Simulation summary

We ran r²SCAN+rVV10 on one Pb atom on free-standing monolayer 1H-WSe2 with a vacancy of one W and three of its Se neighbours (cut from the upper face) (at the transition state for passing through) and found that its energy penalty for distorting the sheet is 2.30 eV. When one Ne atom on free-standing graphene with a divacancy whose 4 rim atoms are replaced by N (at the transition state for passing through) is calculated with r²SCAN+rVV10, the ΔE$_{def}$ of the membrane is 0.98 eV and the total spin moment M$_{s}$ is 0.00 μB. We ran r²SCAN+rVV10 on one In atom on free-standing pristine monolayer h-BN, at 2% biaxial tension (at the transition state for passing through) and found that its energy penalty for distorting the sheet is 12.84 eV. We ran r²SCAN+rVV10 on K single atom on defective free-standing 1H-MoSe$_{2}$ monolayer with a four-atom vacancy (1 Mo + 3 neighbouring Se) cut from the upper side (at the transition state for passing through) and found that its energy penalty for distorting the sheet is 1.95 eV.